Calculated properties

When a Si dangling bond (backed by three C) with added SH near the interface of Al2O3 on 4H-SiC(0001) (0.9 Å from the Al2O3/4H-SiC(0001) Si-face interface (interface 1), on the 4H-SiC side) is calculated with HSE06 (remark: one site in one model; the site was built around H, so may be tight; a lower structure may be missing; the passivant also bonds to other atoms; a nearby site is lower; a lower state of another sort isn't counted; its depth differs with its charge; not checked against measurements), the passivation reaction energy (negative if exothermic) exchanging atoms with orthorhombic S8 and H2 molecules (Fermi level at mid-gap of 4H-SiC) is 0.13 eV and the energy of passivation by H2S with release of 1/2 H2 (exothermic if negative), Fermi level at mid-gap of 4H-SiC is 0.56 eV. We ran r2SCAN on an As dangling bond (backed by one Al, one Ga and one In) with added SH near the interface of Al2O3 on As-terminated In0.5Ga0.5As(001) (1.1 Å deep in In0.5Ga0.5As, interface 1, top As-terminated In0.5Ga0.5As(001)/Al2O3 interface) (remark: one site in one model; the site was built around H, so may be tight; a lower structure may be missing; the passivant doesn't stay bonded at the defect; the defect moves or rebonds away from this site; not checked against measurements) and found that its passivation reaction energy (negative if exothermic) exchanging atoms with orthorhombic S8 and H2 molecules (Fermi level at mid-gap of In0.5Ga0.5As) is -0.78 eV and its passivation energy using H2S, liberating 1/2 H2, negative when exothermic, with E_F at gap centre of In0.5Ga0.5As is -0.49 eV.